Computed values

ordered Hf0.6Zr0.4O2 in I4/mmm / MACE-MPA-0 (machine-learned potential) (remark: without LO-TO splitting) / highest optical phonon frequency at Γ 692 cm⁻¹
ordered Cd0.5Hg0.5Se in P-4m2, in the ZnHgSe2 lattice / PET-OMAD-S (machine-learned potential) / lowest zone-center optical phonon frequency (negative if imaginary) -32.22 cm⁻¹
InTaC2 in P63mc / PBE / E_f 0.46 eV per atom
CuPt-ordered GaP0.5As0.5 / HSE06+D3(BJ) / calculated min. direct gap 1.907 eV; vs expt.: GaP0.5As0.5 (alloy, F-43m): smallest direct gap 2.04 eV (polycrystal, 1e+17 carriers per cm³, 300 K, electroreflectance)
SnSiC2 in R3m, +2.4% biaxial strain in the (0001) plane / PET-OMAD-S (machine-learned potential) / strain energy 16.29 meV per atom / mean in-plane stress σ∥ (positive = tensile) 7.893 GPa
LaIn2N3 in P-3m1 / r²SCAN / arithmetic mean of the Voigt and Reuss shear moduli 64.72 GPa / Hill Young's modulus EH 170.3 GPa / elastic tensor component C11 251.6 GPa / elastic tensor component C12 112.4 GPa / elastic tensor component C13 94.37 GPa
In2YAlN4 in P3m1, +1.5% equibiaxial strain in (0001) / PBE / V/N 15.5 Å^3/atom
ordered CdS0.5Te0.5 in R3m / PET-OMat-S (machine-learned potential) / elastic tensor component C44 8.84 GPa / Poisson's ratio (Hill) 0.365 / polycrystalline longitudinal sound velocity 3.354 km s⁻¹ / aggregate shear-wave velocity VS 1.545 km s⁻¹ / elastic-constant Debye temperature TD 164.9 K
Ba3Pb3P4S16 in C2/m / PBEsol / harmonic average of the effective mass of holes over crystal directions 0.880 m_e
InGa3Al2N6 in P3m1 / PBE / E_f -0.60 eV per atom
Sr2ZrTiO6 in Fm-3m, (111) biaxial strain, ε∥ = +2%, ε⊥ = 0 / PBE / calculated band gap 2.28 eV
calcium metatantalate in P42/mnm / PBEsol / harmonic average of the effective mass of holes over crystal directions 2.498 m_e
ordered AlP0.5As0.5 in P3m1, external pressure of 0.5 GPa / PBE / volumetric change -0.659 %
α-Bi2O3 in P21/c / PBEsol / calculated min. direct gap 2.374 eV; vs expt.: Bi2O3 (β, tetragonal, P-421c): band gap 2.58 eV
CaCuP in P63/mmc, uniaxial strain ∥ [0001]: -1.5% / PBEsol / N(E) within ~0.2 eV of EF 0.148 states/eV per atom / strain energy 1.085 meV per atom / uniaxial stress σ (positive in tension) -1.365 GPa
ordered CdSe0.75Te0.25 in P3m1 / Stillinger-Weber (force field) / V/N 29.2 Å^3/atom
lead monoselenide in F-43m / PET-MAD-S 1.6 (machine-learned potential) (remark: doubtful: the cell is unstable against strain in DFT) / elastic tensor component C11 32.98 GPa / elastic tensor component C12 29.79 GPa / elastic tensor component C44 -3.45 GPa
dinickel germanide in P63/mmc, in the Pt2Ge lattice / PBEsol / net magnetic moment μ 0.00 μB per atom
zincblende boron monoarsenide, (001) biaxial strain, ε∥ = +1%, ε⊥ = 0 / GFN1-xTB (tight binding) / strain energy 3.008 meV per atom / mean in-plane stress σ∥ (positive = tensile) 3.599 GPa
ordered Cd0.5Zn0.5Se in P3m1, external pressure of 6 GPa / PBE+D3(BJ) (remark: without LO-TO splitting) / highest optical phonon frequency at Γ 245 cm⁻¹
Ga4AlAs5 in I-4 / PW91 (remark: doubtful: it includes the strain energy of another functional's geometry) / E_f -0.38 eV per atom
YZrS2 in R-3m, external pressure of 9 GPa / WC / N(E) within ~0.2 eV of EF 0.440 states/eV per atom / average band velocity magnitude at EF 7.770 10⁵ m/s
ZrCoNiSi2 in I-4m2 / PBEsol / ρ × λ (directional average) 10.26 10⁻¹⁶ Ω m² / basal-plane ρλ 12.29 10⁻¹⁶ Ω m² / ρλ along the c-axis 7.715 10⁻¹⁶ Ω m²
SiGe in Cm / PBEsol / V/N 21.4 Å^3/atom